First-principles data

* Ca₄MgAg in P4/mmm, substitutional Cd impurity at the Ag site, 1 out of 4: mBEEF substitution energy -0.04 eV
* YTi₂Ga₂ in I4/mmm, (1 0 0)-oriented surface, film 4.0 angstroms in thickness: PBEsol work function 3.85 eV